Simulation summary

Task: estimate the PBEsol result for the neutral S vacancy in USiS (P4/nmm) (24-atom simulation cell).
Answer: mean radial shift ⟨Δr⟩ of the defect's first neighbours (negative if inward) -0.013 Å and greatest distance moved by any host atom 0.046 Å

Task: estimate the r²SCAN result for the neutral N vacancy (site 1 of 4) in Zr8CN7 (P4/mmm) (32-atom simulation cell).
Answer: mean radial shift ⟨Δr⟩ of the defect's first neighbours (negative if inward) 0.029 Å and greatest distance moved by any host atom 0.051 Å

Task: estimate the r²SCAN result for the neutral Cu vacancy (site 2 of 2) in Cu6Pd6Ca (C2/m) (26-atom simulation cell).
Answer: mean radial shift ⟨Δr⟩ of the defect's first neighbours (negative if inward) -0.032 Å and greatest distance moved by any host atom 0.076 Å

Q: What does r²SCAN give for neutral Ga on the Cd site (site 1 of 3) in Ga2Cd3GeO8 (Cm) (28-atom simulation cell)?
A: The mean radial shift ⟨Δr⟩ of the defect's first neighbours (negative if inward) is -0.281 Å and the greatest distance moved by any host atom is 0.625 Å.

Task: estimate the HSE06 result for the neutral O vacancy (site 3 of 6) in TiZrGe4O12 (C2) (36-atom simulation cell).
Answer: mean radial shift ⟨Δr⟩ of the defect's first neighbours (negative if inward) -0.044 Å and greatest distance moved by any host atom 0.374 Å

Q: What does r²SCAN give for a neutral Ti vacancy (site 1 of 2) in Ti2VMo5N4 (Pmm2) (24-atom cell)?
A: The mean radial shift ⟨Δr⟩ of the defect's first neighbours (negative if inward) is 0.021 Å and the greatest distance moved by any host atom is 0.109 Å.

Q: What does r²SCAN give for neutral Au on the Rh site (site 1 of 2) in AuRh2La5 (Fmmm) (32-atom simulation cell)?
A: The mean radial shift ⟨Δr⟩ of the defect's first neighbours (negative if inward) is 0.098 Å and the greatest distance moved by any host atom is 0.227 Å.

Q: What does r²SCAN give for the neutral Cu vacancy in Zn10Cu2Mg (P-1) (26-atom simulation cell)?
A: The mean radial shift ⟨Δr⟩ of the defect's first neighbours (negative if inward) is -0.064 Å and the greatest distance moved by any host atom is 0.137 Å.

Q: What does r²SCAN give for the neutral Sr vacancy in Y3MgSr3S8 (R-3m) (30-atom simulation cell)?
A: The mean radial shift ⟨Δr⟩ of the defect's first neighbours (negative if inward) is 0.075 Å and the greatest distance moved by any host atom is 0.126 Å.

Q: What does r²SCAN give for the neutral Ge vacancy (next to 5 Ge and 5 Mo) in Mo3TaGe7Si (Pm) (24-atom simulation cell)?
A: The mean radial shift ⟨Δr⟩ of the defect's first neighbours (negative if inward) is 0.000 Å and the greatest distance moved by any host atom is 0.091 Å.

Task: estimate the r²SCAN result for the neutral Ni vacancy (12-fold site) in InNi5P (P4/mmm) (28-atom simulation cell).
Answer: mean radial shift ⟨Δr⟩ of the defect's first neighbours (negative if inward) -0.010 Å and greatest distance moved by any host atom 0.111 Å

Task: estimate the r2SCAN+rVV10 result for the neutral Ta vacancy in MoWTa2Se8 (P-6m2) (36-atom simulation cell).
Answer: mean radial shift ⟨Δr⟩ of the defect's first neighbours (negative if inward) -0.045 Å and greatest distance moved by any host atom 0.052 Å

Task: estimate the r²SCAN result for the neutral Si vacancy in hexagonal chromium disilicide (27-atom simulation cell).
Answer: mean radial shift ⟨Δr⟩ of the defect's first neighbours (negative if inward) -0.044 Å and greatest distance moved by any host atom 0.198 Å

Task: estimate the r²SCAN result for a neutral Ni-on-Mn antisite in MnFePd3Ni3 (P4mm) (32-atom cell).
Answer: mean radial shift ⟨Δr⟩ of the defect's first neighbours (negative if inward) -0.023 Å and greatest distance moved by any host atom 0.034 Å

Q: What does r2SCAN+D3(BJ) give for the neutral Se vacancy (next to 2 Ti and 1 Zr) in Sn2TiZr2Se10 (C2/m) (30-atom simulation cell)?
A: The mean radial shift ⟨Δr⟩ of the defect's first neighbours (negative if inward) is 0.407 Å and the greatest distance moved by any host atom is 0.499 Å.

Task: estimate the PBEsol result for a neutral Zn vacancy (site 5 of 6) in Zn2STe (Cm) (36-atom cell).
Answer: mean radial shift ⟨Δr⟩ of the defect's first neighbours (negative if inward) 0.091 Å and greatest distance moved by any host atom 0.205 Å

Task: estimate the r²SCAN result for the neutral Ga vacancy (site 1 of 2) in manganese gallium oxide (I-4) (35-atom simulation cell).
Answer: mean radial shift ⟨Δr⟩ of the defect's first neighbours (negative if inward) 0.418 Å and greatest distance moved by any host atom 0.487 Å

Q: What does r²SCAN give for the neutral Sn vacancy in SnPbS2 (R-3m) (32-atom simulation cell)?
A: The mean radial shift ⟨Δr⟩ of the defect's first neighbours (negative if inward) is 0.192 Å and the greatest distance moved by any host atom is 0.306 Å.

Q: What does r²SCAN give for the neutral Al vacancy (site 3 of 4) in Al4In4PAs7 (R3m) (48-atom simulation cell)?
A: The mean radial shift ⟨Δr⟩ of the defect's first neighbours (negative if inward) is -0.561 Å and the greatest distance moved by any host atom is 2.126 Å.

Task: estimate the r²SCAN result for the neutral O vacancy (2-fold site) in BaO8Cl2 (Fddd) (44-atom simulation cell).
Answer: mean radial shift ⟨Δr⟩ of the defect's first neighbours (negative if inward) 0.011 Å and greatest distance moved by any host atom 0.213 Å

Q: What does r²SCAN give for the neutral C vacancy (site 4 of 7) in TiNb3Hf3C7 (Cm) (42-atom simulation cell)?
A: The mean radial shift ⟨Δr⟩ of the defect's first neighbours (negative if inward) is 0.126 Å and the greatest distance moved by any host atom is 0.158 Å.

Task: estimate the PBEsol result for the neutral W vacancy in WLuO4Cl (P-1) (28-atom simulation cell) (remark: doubtful).
Answer: mean radial shift ⟨Δr⟩ of the defect's first neighbours (negative if inward) -0.152 Å and greatest distance moved by any host atom 2.422 Å

Task: estimate the r²SCAN result for the neutral Sc vacancy (next to 6 Cu, 2 Mg and 6 Sc) in Cu5Sc6Mg (Cmmm) (36-atom simulation cell).
Answer: mean radial shift ⟨Δr⟩ of the defect's first neighbours (negative if inward) -0.169 Å and greatest distance moved by any host atom 2.690 Å

Q: What does PBEsol give for a neutral Zn vacancy in Ba2MnZn2As2O2 (I4/mmm) (36-atom cell)?
A: The mean radial shift ⟨Δr⟩ of the defect's first neighbours (negative if inward) is 0.019 Å and the greatest distance moved by any host atom is 0.160 Å.